Compound & Space group & Case & Functional & Ionization energy [eV] \\
\hline
SrLi$_2$Se$_2$(11-20) surface & P-3m1 & d$_{slab}$ = 8.6 Å & DFT (LDA) & 4.99 \\
IrAsTe(001) surface & P2$_1$3 & d$_{slab}$ = 15.4 Å & mBEEF & 5.22 \\
TlRbS(11-20) surface & P3m1 & d$_{slab}$ = 10.7 Å & BLYP+D3 & 3.22 \\
TlO$_4$Br(001) surface & Pnma & d$_{slab}$ = 11.4 Å & MS0 & 7.76 \\
Ag$_2$MgGeO$_4$(100) surface & I-4 & d$_{slab}$ = 12.5 Å & TM & 6.00 \\
silver indium selenide (AgInSe$_2$) & - & film, in (11-20) orientation,, film thickness ~9 Å, plane indexed on the ordered lattice & DFT-r2SCAN & 5.70 \\
rubidium hydrosulfide (RbHS) & Cmcm & (100) surface, d$_{slab}$ = 9.8 Å & DFT-HSE06 & 5.12 \\
Al$_3$PAs$_2$(010) surface & Imm2 & d$_{slab}$ = 11.9 Å & DFT (LDA) & 5.60 \\